Calculated properties

[RPBE//rev-vdW-DF2] dissociation of adsorbed Si2H6 to adsorbed SiH3SiH2 and H on Ir(111) with 3.1 preadsorbed acetylacetonate ligands per nm², 1.61 nm² cell, acac: acetylacetonate (remark: it may split as it lands; the layer has a lower arrangement that the search missed; the barrier may be too high, as the path starts above the reactants' lowest state; the layer rearranges into a higher form than its reference, and a lower one may exist; the search may have missed a lower arrangement of the layer; the saddle is mainly another motion than the bond's breaking; the reactant is unbound in this method, so this means little): ETS − EIS, with the adsorbed reactant as initial state = 1.54 eV
[RPBE//rev-vdW-DF2] surface reaction cyclo[CH2CH2CH2CH2CH2]* → cyclo[CH2CH2CH2CH2CH]* + H* over the Al-terminated (110) plane of Al3Ti (remark: the reactant is unbound in this method, so this means little): ETS − EIS, with the adsorbed reactant as initial state = 1.76 eV
[RPBE//rev-vdW-DF2] Mo(NH)(OH)Cl2(ad) → Mo(NH)(OH)Cl(ad) + Cl(ad) on β-Mo2N(001) (Mo/N-terminated) (remark: the program warned about an electronic state): ETS − EIS, with the adsorbed reactant as initial state = 0.74 eV
[optB88-vdW//rev-vdW-DF2] scission of surface-bound MoO2(CH3)I into surface-bound MoO2I and CH3 on Mo(321) (remark: the same calculation in rev-vdW-DF2 missed its lab check; only an estimate, as no saddle converged): ETS − EIS, with the adsorbed reactant as initial state = 0.66 eV